Calculated properties

crystal	symmetry	case	theory	remark	result
erbium-doped HfO2 in the polar Pca2_1 phase, Er on 6.25% of cation sites with compensating V_O on 1.56% of O sites	-	uniform switching through the tetragonal structure, (001) film, ε_biax = 0%, one quasirandom Hf30Er2O63 cell	r²SCAN+rVV10	the tetragonal structure is no minimum here, so the path may pass by others; 4f levels left out	transition-state volume per cation 33.44 Å3; calculated VBM–CBM gap (at the transition state) 4.3 eV
MoP	P-6m2	free-standing 0.65 nm thick (11-20) film, 4 atomic layers, with 5.6 H atoms/nm² adsorbed in an ordered layer on the top face	RPBE on rescaled r²SCAN geometries	functionals differ widely on its moments	largest atomic moment, m_max 0.27 Bohr magnetons; min. on-site moment μ_min (negative if antiparallel to μ_max) -0.01 Bohr magnetons; summed site magnetic moments Σm_i per 9-atom cell 0.31 Bohr magnetons
wet-etch step in which aqueous H2O2 breaks the Hf-O bond of the HfO2 cluster model Hf(OH)F2-OHf(OH)3 while keeping its own O-O bond	-	explicit solvation by 3 further H2O, 1 mol dm⁻³ etchant, mechanism in which the metal first coordinates the new ligand	ωB97M-V/SMD//B3LYP-D4	this method missed its lab check; includes the metal's uptake of water; the metal may hold too few waters; forms with a further bridge, which can be much lower, were left out	electronic energy of the exit-channel complex relative to the separated-reactant asymptote -158.4 kJ mol⁻¹
amorphous oxide with a metal composition of In:Ga:Zn = 1:3:6	-	O atom (bonded to 1 Ga and 2 Zn; 3.19 Å from the defect) at an O vacancy with one H 2.9 Å away (charge -1; as H on metal; the missing O was bonded to 1 Ga and 3 Zn; the metals nearest to the vacant site are Zn at 1.7 Å, Ga at 1.7 Å, Zn at 1.7 Å, Zn at 2.6 Å and Zn at 2.9 Å)	LAK on r²SCAN geometries	such values missed their lab check; a learned potential made the glass; metals trap two of the electrons, and in HSE06 such forms are almost never as stable as charge +1	¹⁷O quadrupolar coupling constant C_Q 4.11 MHz
HfSSe stacked AbC BaC on a HfSe2 layer, its S side down and Se side up (S-Hf-Se)	-	stacking written from the bottom layer up, anion sites capitalized, lattice mismatch fully accommodated by strain	rev-vdW-DF2	not checked against measurements; sensitive to the choice of valence shells	stacking energy with respect to AbC AcB -1.33 meV per unit cell; van der Waals gap (distance between facing atomic planes) 3.074 Å
Re	P63/mmc	free-standing 1.91 nm thick (10-10) film, 16 atomic layers, both faces Re-terminated and cut 0.80 Å above the next layer, 300 K, current along [1-210]	PBEsol on rescaled r²SCAN geometries	not checked against measurements	ballistic conductance divided by width (G_b/W) 25.7 G₀/nm; area-specific ballistic conductance G_bal/A 1.04 ×10¹⁵ S/m²; per-area ballistic conductance ratio (G/A)/(G/A)_bulk 0.903; σ/σ_bulk (same constant τ) 0.733
O2* → 2 O* on O-precovered Ru(10-15) (8.9 O/nm²)	-	A = 1.35 nm²	harmonic transition-state theory on r²SCAN+rVV10//rev-vdW-DF2	the same calculation in rev-vdW-DF2 missed its lab check on clean surfaces' barriers; the layer rearranges into a higher form than its reference, and a lower one may exist; the search may have missed a lower arrangement of the layer	log10 of the reverse rate constant in s⁻¹ at 300 °C, per site at unit coverages -10.6
(101)-oriented alpha-cristobalite SiO2 with 4.9 Q3 Si-OH surface sites per nm²	-	band of the bend of OH bonded to Hf and Si (one mode per cell) at the reacting site before the step O-Hf(NEtMe)(OH)2* + H2O → O-Hf(OH)3* + HNEtMe (earlier: Hf(NEtMe)4 binds at O-H and loses NEtMe as HNEtMe, then H2O replaces the grafted group's NEtMe with OH, releasing HNEtMe (twice)), simulation cell of 1.6 nm²	r²SCAN+rVV10	not checked against measurements	infrared band strength per cell for out-of-plane polarisation 31 km/mol
bilayer of HfSSe (S-Hf-Se from the bottom) on GaSe midway between AbbA BcA and AbbA CaB stacking	-	stacking written from the bottom layer up, anion sites capitalized, lattice mismatch fully accommodated by strain	r²SCAN+rVV10	not checked against measurements	stacking energy ΔE referenced to AbbA BcA 18.48 meV per unit cell; van der Waals gap (distance between facing atomic planes) 3.298 Å; electrostatic potential difference (vacuum above minus vacuum below) -80.3 mV
the aqueous cleavage of the Si-N bond of Si(OH)3-NHSiH3 (a cluster model of silicon nitride) by HF2⁻	-	no further explicit waters, etchant at 1 mol/L, associative path	ωB97M-V/C-PCM//B3LYP-D4	this method missed its lab check; with so few waters the barrier may be far off; ωB97M-V's Si-N barriers are far below those from measured etch rates	effective activation Gibbs energy at 25 °C (maximum rise above the lowest preceding minimum, reactants included) 48.6 kJ mol⁻¹; log10 of the Eyring rate constant per bond (s⁻¹) at 25 °C and 1 M etchant 4.3
isolated Y adatom on Pt(111)	-	-	r²SCAN+rVV10	this method missed its lab check on barriers; the program warned about an electronic state	lowest hopping diffusion barrier 0.145 eV
ferroelectric orthorhombic HfO2	-	(F_O + Y_Hf) complex, charge +1, spin 1/2, on the O site with 3 Hf at a mean 2.10 Å, about C1 symmetry, nucleus: Hf with 7 O at 2.04 to 2.22 Å, 2.17 Å from the atom with the most spin	DD-PBE0 on HSE06 geometries	the electron may be partly the host's own; the isotropic part lacks core polarization	¹⁷⁷Hf isotropic hyperfine parameter a_iso -19.6 MHz; ¹⁷⁷Hf dipolar HFC A_dip (A∥ = A_iso + 2A_dip) 0.68 MHz
H at the Cu(111)/TaN(0001) coincidence interface with N-terminated WC-type TaN	-	area per solute 0.66 nm², supercell with 4:3 surface cells, rotation angle 30°, in-plane strains in TaN of -0.6% and -0.6%	r2SCAN	not checked against measurements; an idealized interface, with no sites tried inside the TaN	impurity segregation energy at the preferred site with respect to an interstitial position in bulk Cu (negative = exothermic) -0.56 eV
hexagonal GaN	-	(Vac_Ga + H_i) complex, total magnetic moment 1 μB for q = +1 and 2 μB for q = 0	HISS	the spin is unsure; may be a broken-symmetry spin state; the carrier's state changes on the way, so the curve is extrapolated; from an extrapolated curve; such barriers missed their lab check, and real ones can be far lower	classical barrier for electron capture at charge state +1 (configuration-coordinate diagram) 2.00 eV
clean silicon (100) surface with p(2×2) dimer buckling	-	band of the symmetric C-H stretch of CH3 bonded to N (5 modes per cell) at the reacting site after the step HfCp(NMe2)3 → Hf(C5H5)(NMe2)2* + NMe2*, simulation cell of 1.2 nm²	r²SCAN+rVV10	the product may have lower forms	mean bond distance of the stretching bonds 1.098 Å; interatomic force constant along the bond axis, from the Cartesian Hessian 28.2 eV/Å²
amorphous oxide with a metal composition of In:Ga:Zn = 1:1:4	-	Zn atom (with a share of the trapped electrons; neighbours O at 1.98, 1.98 and 2.16 Å; nearest metal Zn at 2.51 Å; 1.51 Å from the defect) at an O vacancy (charge 0; the missing O was bonded to 1 In and 3 Zn; nearest metals Zn at 1.5 Å, Zn at 1.6 Å, Zn at 1.6 Å, In at 2.4 Å and Zn at 3.6 Å)	r2SCAN	a learned potential made the glass	additional s electron count in the atom's sphere compared with its defect-free value 0.05
the gas-phase protolysis Rh(C2H4)2Cp + HBr → Rh(C2H4)2Br + CpH	-	-	transition-state theory with Eckart tunneling on ωB97M-V//ωB97X-D3(BJ)	this method missed its lab check on rates	common logarithm of the limiting high-pressure reaction probability per collision at 100 °C -16.2; common logarithm of the limiting high-pressure reaction probability per collision at 200 °C -13.7; common logarithm of the limiting high-pressure reaction probability per collision at 300 °C -12.1; common logarithm of the limiting high-pressure reaction probability per collision at 400 °C -10.9
amorphous oxide with a metal composition of In:Ga:Zn = 1:4:1	-	In atom (with a share of the trapped electrons; neighbours O at 2.16, 2.16 and 2.17 Å; nearest metal Zn at 2.63 Å; 4.05 Å from the defect) at an O vacancy holding one H (charge -1; as H on metal; the missing O was bonded to 1 In, 1 Ga and 1 Zn; nearest metals Ga at 1.7 Å, In at 2.0 Å, Zn at 2.2 Å, Ga at 3.2 Å and Ga at 3.7 Å)	r²SCAN ΔSCF	not checked against measurements; a learned potential made the glass; metals trap two of the electrons, and in HSE06 such forms are almost never as stable as charge +1; without the cell's charged background, about 0.2 eV higher per unit of positive charge	E_B(In 3d) − ⟨E_B(In 3d, defect-free film)⟩ -0.75 eV
clean monoclinic ZrO2(-111) surface	-	C atom (in C4H9S; bonded to 2 H and 2 C; 2.7 Å above the adsorbate-free surface's top heavy atom) of reacted BuSH (split into C4H9S (on Zr) and H (on O)), coverage = 0.75/nm2	r²SCAN ΔSCF on r²SCAN+rVV10 geometries	its lab check passed, but had no case like this; other products may be lower	C 1s binding energy (referenced to the vacuum level of the adsorbate-free surface, calibrated to one measured line) 289.71 eV
gaseous HfCl4(PMe3)	-	name: tetrachloro(trimethylphosphine)hafnium	G0W0@ωB97X-D3(BJ)//ωB97X-D3(BJ)	not checked against measurements	binding energy of occupied level 1 counted down from the HOMO, degenerate levels counted once 9.8 eV; binding energy of occupied level 2 counted down from the HOMO, degenerate levels counted once 11.1 eV; binding energy of occupied level 3 counted down from the HOMO, degenerate levels counted once 11.6 eV; binding energy of occupied level 4 counted down from the HOMO, degenerate levels counted once 12.2 eV; binding energy of occupied level 5 counted down from the HOMO, degenerate levels counted once 12.6 eV; binding energy of occupied level 6 counted down from the HOMO, degenerate levels counted once 12.8 eV
the reaction Si2Cl6* → 2 SiCl3* on Si-terminated CoSi2(111) precovered with 1.3 iPr-amd per nm²	-	1.49 nm² cell, iPr-amd: N,N'-diisopropylacetamidinate	harmonic transition-state theory on optB88-vdW//rev-vdW-DF2	the same calculation in rev-vdW-DF2 missed its lab check on clean surfaces' barriers; only an estimate, as no saddle converged; may be too fast, as any rise to the separated fragments isn't counted	lg(k_fwd/s⁻¹) at 200 °C -7.2; lg(k_fwd/s⁻¹) at 300 °C -3.6; lg(k_fwd/s⁻¹) at 400 °C -1.1; log₁₀ of the reaction probability per gas-surface collision at 300 °C, without blocking by the layer -14.5
an O vacancy with added S near the interface of orthorhombic Hf0.5Zr0.5O2(100) on amorphous SiO2	-	0.7 Å into the orthorhombic Hf0.5Zr0.5O2 from interface 1	TASK	one site in one model; a metastable level in HSE06; the defect moves or rebonds away from this site; includes a wider rearrangement of the stack; the same calculation in HSE06 missed its lab check	trap energy above the o-Hf0.5Zr0.5O2 valence band maximum, +6/+5 transition 2.77 eV; trap energy above the o-Hf0.5Zr0.5O2 valence band maximum, +5/+4 transition 0.43 eV
the reaction Mo(N(CH3)2)4* → Mo(N(CH3)2)3* + N(CH3)2* on Mo(321) precovered with 5.4 CH3 per nm²	-	1.67 nm² cell	harmonic transition-state theory on RPBE//rev-vdW-DF2	the layer rearranges into a higher form than its reference, and a lower one may exist; the search may have missed a lower arrangement of the layer; may be too fast, as any rise to the separated fragments isn't counted; the reactant is unbound in this method, so this means little	lg(k_fwd/s⁻¹) at 200 °C 11.9; lg(k_fwd/s⁻¹) at 300 °C 12.1; lg(k_fwd/s⁻¹) at 400 °C 12.2
polar orthorhombic (Pca21) HfO2 with Ho on 6.25% of the cation sites and compensating vacancies on 1.56% of the O sites	-	stress-free, one quasi-random Hf30Ho2O63 cell, uniform polarization reversal with the polar and spacer layers swapping roles	r2SCAN	not checked against measurements	energy difference between the reversed and initial states at fixed dopant positions 15.6 meV per formula unit; ferroelectric polarization P_s along c, half of the total reversal 2P_s 47.3 μC/cm2